Calculated properties

PBE+D3(BJ) run on BiSbSeTe2 in C2/m, ordered C2/m structure with 56% unlike-atom pairs finished: formation energy = -0.24 eV per atom
DFT-PBEsol run on yttrium aluminum nitride YAl3N4 in Pm finished: formation energy = -1.40 eV per atom
DFT-PBE run on ScTi6Nb intermetallic in P-6m2 finished: formation energy = 0.06 eV per atom
revPBE+D3(BJ) run on Ga8Te2Se3S3 in P3m1 finished: formation energy = -0.57 eV per atom
PBE+D3(BJ) run on Ga8Se5S3 in Pm finished: formation energy = -0.62 eV per atom
DFT (LDA) run on Pb2Sn4S3Se3 in P2/m (remark: doubtful: it includes the strain energy of another functional's geometry) finished: formation energy = -0.49 eV per atom
DFT-PBEsol run on HfZrMoN3 in I4mm finished: formation energy = -1.44 eV per atom
DFT-PBEsol run on Pb3HfTi2O9 in Pm finished: formation energy = -2.42 eV per atom
DFT-r2SCAN run on Ta3Ga intermetallic in Pm-3n finished: formation energy = -0.12 eV per atom
DFT-PBEsol run on tin oxide SnO2 in P6222 finished: formation energy = -1.29 eV per atom; vs lab value: SnO2 (rutile, P42/mnm): formation enthalpy -138.8 kcal/mol
DFT-PBEsol run on tantalum niobium phosphide TaNbP2 in P-6 finished: formation energy = -0.46 eV per atom
revTPSS run on Pd3Cd3Bi2 intermetallic in Pm (remark: doubtful: it includes the strain energy of another functional's geometry) finished: formation energy = -0.21 eV per atom
DFT (LDA) run on In4GaP4As in Imm2 finished: formation energy = -0.24 eV per atom
DFT-r2SCAN run on SrAl2B2O7 in R32 finished: formation energy = -3.11 eV per atom
DFT (LDA) run on sodium copper oxide Na4CuO3 in Cc finished: formation energy = -1.23 eV per atom
PBE+D3(BJ) run on lithium silver gold bromide LiAgAu2Br8 in P-1 finished: formation energy = -0.62 eV per atom
DFT-r2SCAN run on Cs2TiBr3I3 in R3m finished: formation energy = -1.68 eV per atom
PET-OMAD-S+D3(BJ) (machine-learned potential) run on sodium gallium bromide NaGaBr4 in Cmcm finished: formation energy = -1.29 eV per atom
DFT (LDA) run on rhenium molybdenum oxide ReMoO6 in Amm2 (remark: doubtful: it includes the strain energy of another functional's geometry) finished: formation energy = -2.01 eV per atom
DFT-PBE run on vanadium tantalum oxide VTaO4 in Cmc21 (remark: doubtful: it includes the strain energy of another functional's geometry) finished: formation energy = -2.38 eV per atom
DFT-PBEsol run on rhenium cobalt germanide ReCoGe2 in P21 finished: formation energy = -0.07 eV per atom
PBE+D3(BJ) run on cubic perovskite CsCdF3 in Pm-3m (remark: doubtful: it includes the strain energy of another functional's geometry) finished: formation energy = -2.52 eV per atom
DFT-PBE run on PbZnSSe in P3m1 finished: formation energy = -0.52 eV per atom
PET-OMat-S (machine-learned potential) run on indium scandium bismuth iodide InScBiI in P-6m2 (remark: doubtful: it includes the strain energy of another functional's geometry) finished: formation energy = -0.43 eV per atom
PBE+D3(BJ) run on WSnSeTe3 in P3m1 finished: formation energy = -0.08 eV per atom
r²SCAN+D3(BJ) run on magnesium bismuth telluride Mg2BiTe2 in P63/mmc (remark: doubtful: it includes the strain energy of another functional's geometry) finished: formation energy = -0.33 eV per atom
DFT-PBE run on GeSi2N4 in P21/m (remark: doubtful: it includes the strain energy of another functional's geometry) finished: formation energy = -0.77 eV per atom
PET-MAD-S 1.6 (machine-learned potential) run on SnPbSeTe in P4/mmm finished: formation energy = -0.43 eV per atom
DFT-r2SCAN run on Pt3CdO6 in Cmmm finished: formation energy = -0.85 eV per atom
DFT-PBE run on Hf3Ru3As2P in P-6 (remark: doubtful: it includes the strain energy of another functional's geometry) finished: formation energy = -0.87 eV per atom
DFT (LDA) run on Mg2HgIn2Bi in Pm finished: formation energy = -0.14 eV per atom
PET-OMat-S (machine-learned potential) run on cubic CsHgCl3 in Pm-3m finished: formation energy = -1.34 eV per atom